Calculated properties

Q: What does PBEsol on r2SCAN geometries give for dissolved Pt in AuAl2 (Fm-3m) (rich limits set by the pure elements or spontaneous vacancies, ignoring other compounds) (remark: the same calculation in r2SCAN missed its lab check; this route is in doubt)?
A: The equilibrium activation energy for diffusion by the Al vacancy mechanism, relative to its most stable site (Au-rich limit) is 3.24 eV and the equilibrium activation energy Q for diffusion via Al vacancies in the Al-rich limit, measured from its lowest-energy site is 5.96 eV.